Computed values

* D019 WIr3, (0001) slab, slab thickness = 8.8 Å: GGA-PBEsol N(E) within ~0.2 eV of EF 0.735 states/eV per atom
* Li2BiAsO6 [R3], Sn substituting for As, 1 in 4: GGA-PBEsol total spin moment per cell 0.999 μ_B, maximum site-projected spin moment 0.072 μ_B
* rhombohedral HfSn3S8 [R-3m], Bi_Sn, 1 out of 6: r2SCAN meta-GGA substitution energy 1.22 eV
* monoclinic Sb4SeTe5 [Cm], 2D form, 2-layer slab: PBE+D3(BJ) (remark: doubtful) electron affinity 4.62 eV
* monoclinic Sn3S2Se4 [Cm], I_S (site 1 of 2), 1 out of 6: rev-vdW-DF2 substitution energy -0.10 eV
* tetragonal La3Si2 [P4/mbm]: GGA-PBE average volume per atom 28.2 A^3/atom
* orthorhombic Nb2GeS [Imm2]: PET-OMat-S (machine-learned potential) (remark: without LO-TO splitting) highest Γ-point phonon frequency 341 cm^-1
* monoclinic In5GaAl4As2Sb8 [C2]: r2SCAN meta-GGA directionally averaged hole effective mass (harmonic mean) 0.108 m0, E_mix (ref. Ga3Al2AsSb4 and In3Al2AsSb4, both Imm2) 4.784 meV atom⁻¹